Calculated properties

Task: estimate the DFT-PBE result for In2SbP [P-4m2] (on the lattice of In2AsP).
Answer: mean distance to the closest neighbouring atom 2.587 Å and average Sb-site bond length (4 nearest neighbors) 2.726 Å

Task: estimate the DFT-PBEsol result for HgGaAlO₄ [R3m] (+4.5% shear deformation between [11-20] and [0001]) (remark: doubtful: the cells may differ in a second way, such as a distortion that only some of them made, so their differences needn't come from the stated change).
Answer: mean distance to the closest neighbouring atom 1.954 Å, smallest first-neighbour distance of aluminum 1.968 Å and maximum first-shell Al–neighbour separation r_max 2.093 Å